Computed values

Crystal & Space group & System & Method & Volume [Å³/atom] \\
\hline
Au2KRbC4 & P-4m2 & - & optB88-vdW & 25.6 \\
Cd3HgTe4 & Pm & - & r2SCAN+rVV10 & 34.7 \\
Ga3PAs2 & P63mc & - & GFN1-xTB (tight binding) & 23.5 \\
Cu2AuSbS4 & I-42m & uniaxially strained by -2% along [001] & HSEsol & 20.0 \\